First-principles data

## bare Ru(0001), reaction [C6H13S]* + Hf(NMe2)4 → NMe2* + [C6H13S]Hf(NMe2)3 (Hf(NMe2)4 = tetrakis(dimethylamido)hafnium) at a full inhibitor layer of hexanethiol (bound by HexSH → C6H13S* + ½ H2; 5.7 per nm²), less one molecule per cell,, 1.57 nm² cell
r2SCAN+rVV10 results
remark: not checked against measurements; from a constrained structure, not a true saddle
transition-state energy relative to the separated reactants: 3.86 eV
barrier height measured from the adsorbed state: 4.56 eV